DFT results

According to hybrid DFT (HSE06), AgCuZnSiTe<sub>4</sub> in I-4 (temperature: 300) has a HSE06 κ<sub>ph</sub>(300 K) along the crystallographic c axis from the Peierls–Boltzmann equation of 2.29 W m-1 K-1.
At the hybrid DFT (HSE06) level, CaY<sub>2</sub>Se<sub>2</sub>S<sub>2</sub> in P2/m (temperature: 300) shows a HSE06 κ<sub>ph</sub>(300 K) along the crystallographic c axis from the Peierls–Boltzmann equation of 3.47 W m-1 K-1.
At the hybrid DFT (HSE06) level, Ga<sub>2</sub>GeTe in I-42d (temperature: 300) shows a HSE06 κ<sub>ph</sub>(300 K) along the crystallographic c axis from the Peierls–Boltzmann equation of 8.80 W m-1 K-1.
At the hybrid DFT (HSE06) level, ordered Hg<sub>0.5</sub>Cd<sub>0.5</sub>Te in P-4m2 (temperature: 300) shows a HSE06 κ<sub>ph</sub>(300 K) along the crystallographic c axis from the Peierls–Boltzmann equation of 1.47 W m-1 K-1.
At the hybrid DFT (HSE06) level, ordered AgIn<sub>0.5</sub>Al<sub>0.5</sub>Se<sub>2</sub> in I-4 (temperature: 300) shows a HSE06 κ<sub>ph</sub>(300 K) along the crystallographic c axis from the Peierls–Boltzmann equation of 1.09 W m-1 K-1.
At the hybrid DFT (HSE06) level, InTa<sub>3</sub>O<sub>9</sub> in P2<sub>1</sub>/m (temperature: 300) shows a HSE06 κ<sub>ph</sub>(300 K) along the crystallographic c axis from the Peierls–Boltzmann equation of 1.90 W m-1 K-1.
According to hybrid DFT (HSE06), ordered Sc<sub>2</sub>Te<sub>0.5</sub>S<sub>2.5</sub> in C2/m (temperature: 300) has a HSE06 κ<sub>ph</sub>(300 K) along the crystallographic c axis from the Peierls–Boltzmann equation of 2.68 W m-1 K-1.
At the hybrid DFT (HSE06) level, double perovskite Ca<sub>2</sub>ScSbO<sub>6</sub> (temperature: 300) shows a HSE06 κ<sub>ph</sub>(300 K) along the crystallographic c axis from the Peierls–Boltzmann equation of 6.87 W m-1 K-1.